Simulation summary

Task: estimate the HISS result for a Si dangling bond (backed by three O) with added Cl near the interface of SiO2 on Si(001) (z = 3.1 Å into amorphous SiO2, with z = 0 at interface 1) (remark: one site in one model; shallow levels aren't counted; a lower structure may be missing).
Answer: thermodynamically stable charge state across the entire band gap of Si 0.00 e

Q: What does HSE06 give for a Si dangling bond (backed by two Si and one O) with added F near the interface of HfO2/nitrided SiO2 on Si(001) (0.4 Å inside the Si from interface 1, where its top (001) surface meets SiO2) (remark: one site in one model; shallow levels aren't counted; a lower structure may be missing)?
A: The thermodynamically stable charge state across the entire band gap of Si is 0.00 e.

Q: What does TASK give for a Si dangling bond (backed by two N and one O) with P in place of the Si near the interface of Si4O5N2 on Si(001) (z = 4.1 Å into amorphous Si4O5N2, with z = 0 at interface 1) (remark: one site in one model; shallow levels aren't counted; includes a wider rearrangement of the stack)?
A: The thermodynamically stable charge state across the entire band gap of Si is 0.00 e.

Task: estimate the HSE06 result for a Si dangling bond (backed by three Si) with added NH2 near the interface of HfO2 on Si(001) (0.6 Å into the Si from interface 1, the upper (001) face of Si against HfO2) (remark: one site in one model; shallow levels aren't counted; a lower structure may be missing; the passivant also bonds to other atoms).
Answer: thermodynamically stable charge state across the entire band gap of Si 0.00 e

Q: What does r2SCAN give for O-vacancy defect near the interface between Al2O3 and Si(001) (0.2 Å into the amorphous Al2O3 from interface 1, the upper (001) face of Si against Al2O3) (remark: one site in one model; shallow levels aren't counted)?
A: The thermodynamically stable charge state across the entire band gap of Si is 0.00 e.